Calculated properties

Q: What does LDA + Kubo-Greenwood on PBEsol geometries give for a random distribution of interstitial nitrogen in nickel disilicide (#225) (mean over directions with stationary atoms, 5.8 defects for every 100 sites of the host lattice) (remark: not checked against measurements; not fully relaxed)?
A: The residual (zero-temperature) resistivity is 107 μΩ cm and the residual electrical resistivity normalized by defect concentration is 18 μΩ cm per % of sites.

Task: estimate the PBE0-D3(BJ) result for the gas-phase reaction Ru(CO)4(SMe2) → Ru(CO)4 + Me2S.
Answer: d(Ru-S) to the leaving ligand in the reactant 2.419 Å, Wiberg-Mayer bond order to the leaving group (total) 0.39, relaxed force constant of the cleaved bond, before cleavage 127 N/m, Bader charge of the leaving ligand in the reactant 0.20 e and non-ZPE-corrected dissociation energy to fragments in their unrelaxed geometries 192 kJ mol⁻¹

Task: estimate the r2SCAN+rVV10 result for an isolated Hf atom on suspended graphene with a 555-777 reconstructed double vacancy (where the adatom comes to rest).
Answer: Bader charge of Hf 1.43 e, Hirshfeld spin population of Hf, N↑ − N↓ 1.14 Bohr magnetons, net spin magnetization 2 Bohr magnetons and d_min(Hf–C) 2.26 Å

Q: What does B2GP-PLYP-D3(BJ)//ωB97X-D3(BJ) give for electron attachment to an isolated Mg(O2CH)2 molecule with dissociation into neutral Mg(O2CH) and the O2CH⁻ anion (remark: not checked against measurements)?
A: The thermochemical threshold at 0 K is 2.14 eV.

Task: estimate the ωB97M-V//ωB97X-D3(BJ) result for the gas-phase ion-pair formation e⁻ + CFCl2 → CCl2⁺ + F⁻ + e⁻ (remark: not checked against measurements).
Answer: thermochemical threshold at 0 K 9.98 eV

Task: estimate the PBEsol result for layered hexagonal (held flat) AlN with Ca on 8.33% of the cation sites and Si on 8.33% of the cation sites (clamped to the wurtzite phase's (0001) plane at -3% biaxial strain, one quasi-random Al40Ca4Si4N48 cell) (remark: not checked against measurements).
Answer: unit-cell parameter a 3.054 Å and lattice constant c 5.483 Å

Task: estimate the transition-state theory on rev-vdW-DF2//r2SCAN+rVV10 result for the reaction Hf(OtBu)4 → Hf(OtBu)3* + OtBu* (Hf(OtBu)4 = tetrakis(tert-butoxo)hafnium) on a-Ta2O5 slab with 4.7 surface OH per nm² (lateral cell area 1.27 nm², under 10 Pa of gas) (remark: this method missed its lab check on sticking probabilities; crowded by its periodic images; one patch of a glass that a learned potential made; the slab has a lower form; with estimated vibrations).
Answer: log10[k(250 °C)/s⁻¹] for the adsorbed precursor state reacting 3.8

Task: estimate the r2SCAN+rVV10 result for K adatom on a free-standing 1H-WS2 monolayer containing a single top-layer S vacancy (at the first-order saddle point of the penetration path).
Answer: out-of-plane position relative to the sheet centre plane -0.78 Å, Bader charge of K 0.61 e, Hirshfeld spin population of K, N↑ − N↓ 0.04 Bohr magnetons, net spin magnetization 1 Bohr magnetons, d_min(K–W) 2.45 Å and d_min(K–S) 2.50 Å

Q: What does r2SCAN+rVV10//rev-vdW-DF2 give for the reaction TaBr5(g) + 9/2 SiH4(g) → TaSi2(s) + 5/2 SiBr2(g) + 9 H2(g) (remark: this method missed its lab check, putting depositions too far uphill)?
A: The ΔE_elec of reaction is 2.48 eV, the ΔG at 200 °C with each gas at 1 bar is -1.32 eV, the ΔG at 300 °C with each gas at 1 bar is -2.04 eV and the ΔG at 400 °C with each gas at 1 bar is -2.77 eV.

Task: estimate the r2SCAN-D4/SMD//B3LYP-D4 result for the conversion of B(OH)2(OB(OH)2) and H2O into 2 B(OH)3 in water (un-ionized molecules at 1 M in pure water, without explicit solvation) (remark: checked against only a few measurements).
Answer: Gibbs free energy change for the reaction at 25 °C -19.2 kJ mol⁻¹

Q: What does ωB97M-V/SMD//B3LYP-D4 give for the intermediate in the aqueous cleavage of the Si-H bond of Si(SiH3)2(OH)-H (a cluster model of silicon) by water (3 further explicit waters, in pure water, associative path; at this point: adduct)?
A: The bond order (Wiberg) of the Si–H linkage to the departing fragment is 0.75, the IAO-derived charge of the silicon center is 0.79 e and the q_IAO(leaving H) is -0.28 e.

Q: What does PBEsol ΔSCF on r2SCAN+rVV10 geometries give for an N atom (bonded to 2 C and Ta; one of 2 alike) of intact adsorbed Ta(NMe2)5 on amorphous InGaZnO4 surface with OH at an areal density of 6.9 nm⁻² (0.86 nm⁻² coverage) (remark: not checked against measurements; one small patch, and a learned potential made the glass; the surface is metastable, as it has a lower form; at best metastable, as a reacted form is lower)?
A: The core-level N 1s binding-energy shift (relative to N bonded to 2 C and Ta in gaseous Ta(NMe2)5, 1.44, 1.45 and 2.03 Å from its heavy neighbours) is -0.72 eV.

Q: What does RPBE//PBE0-D3(BJ) give for the gas-phase reaction Co2Cl4 → 2 CoCl2 (remark: not checked against measurements; a ground state's spin is unsure)?
A: The dissociation enthalpy ΔH_diss at 298 K is 81.5 kJ mol⁻¹.

Q: What does ωB97M-V//ωB97X-D3(BJ) give for gaseous PdI2 (name: palladium diiodide) (remark: not checked against measurements; probably a little low, as the bonds to iodine come out too short)?
A: The EA (vertical) is 2.57 eV and the E(neutral) − E(anion) at the anion's equilibrium geometry is 4.37 eV.

Task: estimate the harmonic transition-state theory on RPBE//rev-vdW-DF2 result for the reaction Ir(acac)(CO)2* + O* → Ir(CH3C(O)CC(CH3)O)(CO)2* + OH* on Ir(111) precovered with 5.0 O per nm² (1.61 nm² cell, acac: acetylacetonate) (remark: may be too fast, as any rise to the separated fragments isn't counted).
Answer: 200 °C forward rate constant per site at unit coverages, log10(k/s⁻¹) -12.4, 300 °C forward rate constant per site at unit coverages, log10(k/s⁻¹) -8.2 and 400 °C forward rate constant per site at unit coverages, log10(k/s⁻¹) -5.2

Q: What does PBEsol ΔSCF on r2SCAN+rVV10 geometries give for a Mo atom (in ClMoO2; bonded to 2 O and Cl, and to 3 O of the surface) of the adsorbed product of the step O-H* + MoO2Cl2 → O-MoO2Cl* + HCl on (0001) surface of 4H-SiC with every top-layer Si atom terminated by a single OH (1.02 nm⁻² coverage) (remark: its lab check passed, but had no case like this; an idealized termination; its calibration, in a metal, may not carry over; the product may have lower forms; less sure, as electrons probably drifted into a level that the hole pulls down; functionals disagree widely; less sure for a transition metal in a compound)?
A: The Mo 3d5/2 core-level binding energy (CLBE, from the surface's pre-adsorption vacuum level, aligned to one measured peak) is 236.52 eV.

Task: estimate the r2SCAN+rVV10 result for a C atom (bonded to H and 2 C, and to W of the surface; one of 2 alike) of intact adsorbed PhSH on clean (110) surface of tungsten (0.88 nm⁻² coverage) (remark: at best metastable, as a reacted form is lower).
Answer: length of the C–H bond 1.08 Å, lower end of the C–C bond-length range 1.44 Å, longest C-C bond distance 1.47 Å, d(C–W_surf) 2.27 Å and z − z(top heavy atom of the adsorbate-free surface) 2.2 Å

Q: What does HSE06 give for a missing Si atom close to the Si4O5N2/Si(001) heterointerface (Si side of interface 2, 1.8 Å in, site bound to 4 Si) (remark: one site in one model)?
A: The total spin magnetic moment (q = -1) is 1 Bohr magnetons, the d_min(Si–Si) across the vacancy, q = -1 is 3.33 Å and the maximum Hirshfeld spin moment on a single atom (Si), charge state -1 is 0.31 Bohr magnetons.

Task: estimate the scalar-relativistic r2SCAN result for a neutral O atom interacting with a neutral Ni atom in vacuum (energies in the center-of-mass system, classical scattering by the repulsive branch of the lowest state identified) (remark: not checked against measurements).
Answer: σMT(E = 100 eV) 2.04 Å², σMT(E = 300 eV) 1.18 Å², σMT(E = 1000 eV) 0.595 Å² and σMT(E = 3000 eV) 0.264 Å²

Q: What does r2SCAN give for vacancy-mediated migration of manganese in ruthenium aluminide (#221) (occupying the Al lattice site, associated with a missing Al atom) (remark: not checked against measurements; activation energies built on it missed their lab check)?
A: The migration energy for three-dimensional diffusion is 4.17 eV and the energy of the highest solute–vacancy exchange transition state above the lowest-energy solute–vacancy pair is 4.17 eV.

Task: estimate the HISS result for C on Si's site near the interface of nitrided SiO2 on the polar faces of 4H-SiC (5.8 Å into the 4H-SiC from interface 1, the Si face, (0001), of 4H-SiC against nitrided SiO2, at a site bonded to 4 C) (remark: one site in one model; one charge is only metastable; the same calculation in HSE06 missed its lab check).
Answer: thermodynamic transition level ε(+2/+1) relative to the 4H-SiC valence band maximum -0.35 eV, thermodynamic transition level ε(0/-1) relative to the 4H-SiC valence band maximum 3.78 eV, thermodynamic transition level ε(0/-2) relative to the 4H-SiC valence band maximum 3.80 eV and thermodynamic transition level ε(-1/-2) relative to the 4H-SiC valence band maximum 3.82 eV

Q: What does r2SCAN ΔSCF on r2SCAN+rVV10 geometries give for a C atom (bonded to 2 H and 2 C; one of 2 alike) of intact adsorbed BuOH on bare, unpassivated (100) TiN (0.86 nm⁻² coverage) (remark: not checked against measurements; the hole is probably overscreened in this small cell)?
A: The core-level C 1s binding-energy shift (relative to C bonded to 2 H and 2 C in gaseous BuOH, 1.52 and 1.52 Å from its heavy neighbours, after adding the adsorbate-free surface's work function) is -1.15 eV and the final-state (screening) part of the C 1s shift (relative to C bonded to 2 H and 2 C in gaseous BuOH, 1.52 and 1.52 Å from its heavy neighbours, after adding the adsorbate-free surface's work function) is -1.81 eV.

Q: What does r2SCAN give for As on C's site in Si2CN4 (Aea2) (remark: this charge state isn't settled)?
A: The nearest-neighbour As–N distance, charge state -3 is 1.72 Å and the Δr(As) from the lattice site, q = -3 is 0.98 Å.

Task: estimate the r2SCAN result for an additional N atom in a-Ti37Al27C36 (mean over cells, at the highest saddle of the easiest endless path) (remark: a learned potential made the glass).
Answer: distance from N to the nearest host atom 1.82 Å and coordination number of N 3.7

Q: What does LAK on r2SCAN geometries give for an In atom (bonded to 6 O and 1 H; to 6 O without the defect; 2.04 Å from the defect) at interstitial H (charge -1; as H on metal; nearest metals In at 1.9 Å, In at 2.0 Å, Ga at 2.8 Å, In at 3.0 Å and In at 3.1 Å) in amorphous In-Ga-Zn-O (In:Ga:Zn = 4:1:1) (remark: such values missed their lab check, which had only other elements; a learned potential made the glass; usually not the lowest form at this charge; the sign means little, as η is near 1)?
A: The C_Q (e²qQ/h) of ¹¹⁵In is 185 MHz.

Task: estimate the LAK on r2SCAN geometries result for an O atom (bonded to 1 Ga and 2 Zn; 3.03 Å from the defect) at an O vacancy (charge 0; the missing O was bonded to 2 Ga and 2 Zn; nearest metals Ga at 1.6 Å, Ga at 1.7 Å, Zn at 2.6 Å, Zn at 2.8 Å and Zn at 3.3 Å) in amorphous Ga-Zn oxide (Ga:Zn = 1:2) (remark: such values missed their lab check; a learned potential made the glass; includes a lasting rearrangement of the glass).
Answer: ¹⁷O quadrupole coupling constant (C_Q) 4.28 MHz

Q: What does PBEsol give for rock salt AlN with Zn on 2.08% of the cation sites and O on 2.08% of the anion sites (stress-free, one quasi-random Al47ZnN47O cell) (remark: not checked against measurements)?
A: The unit-cell parameter a is 4.051 Å.

Q: What does HISS + one-dimensional multiphonon theory with HSE06 coupling give for O_N in beta-silicon nitride (#176) (on N bonded to 3 Si at 1.73 Å on average, magnetization 0 μB per cell at charge +1 and 1 μB per cell at charge 0) (remark: one charge is never the lowest (negative U); one vibration describes it poorly; from an extrapolated curve; other routes probably dominate; such values missed their lab check badly, and real capture can be far faster)?
A: The σn(T = 300 K) for direct multiphonon capture of an electron at a defect of charge +1 is 4.5e-18 cm².

Q: What does harmonic transition-state theory on r2SCAN+rVV10//rev-vdW-DF2 give for the decomposition of chemisorbed or physisorbed CH3CH2CH2 to surface-bound CH3CH2CH and H on Al/Sc-terminated Al3Sc(111) (remark: the same calculation in rev-vdW-DF2 missed its lab check on barriers)?
A: The log10 of the rate constant of the forward reaction in s⁻¹ at 200 °C is 4.2, the log10 of the rate constant of the forward reaction in s⁻¹ at 300 °C is 5.7, the log10 of the rate constant of the forward reaction in s⁻¹ at 400 °C is 6.8 and the log10 kb (s⁻¹ per site, unit coverages) at 300 °C is 1.3.

Q: What does RPBE give for the C11b WSi2(110) / 7 atomic planes of Ta-terminated rock-salt TaN(111) / C11b WSi2(110) junction (listed from the bottom up, matched at 3:7:3 surface cells, strained by up to 3.4%, each crystal's close-packed rows turned from the last one's by 19° then 19°) (remark: the same calculation in r2SCAN missed its lab check; an idealized interface; a lower structure may exist)?
A: The W_adh of the upper WSi2 on TaN is 4.29 J/m2.

Q: What does ωB97M-V//ωB97X-D3(BJ) give for the gas-phase dissociation Zr(NEtMe)2⁻ → Zr(NEtMe)⁻ + NEtMe (remark: not checked against measurements)?
A: The dissociation energy at 0 K is 3.70 eV.

Q: What does HISS + transition-state theory with a kT/h prefactor give for a gallium dangling bond back-bonded to three nitrogen atoms near the interface of Si3N4 on polar Al0.25Ga0.75N faces (0.6 Å into the Al0.25Ga0.75N from interface 1, the metal face, (0001), of Al0.25Ga0.75N against Si3N4, total charge +1, reaction: Ga-H + H on an anion → bare Ga + H2) (remark: one path at one site in one model; not checked against measurements)?
A: The decadic logarithm of the forward rate constant in 1/s, corrected for zero-point energy, at 125 °C is -3.7, the decadic logarithm of the forward rate constant in 1/s, corrected for zero-point energy, at 400 °C is 3.3, the log10(k_reverse [s⁻¹]) at 125 °C, incl. ZPE is 6.8 and the log10(k_reverse [s⁻¹]) at 400 °C, incl. ZPE is 9.5.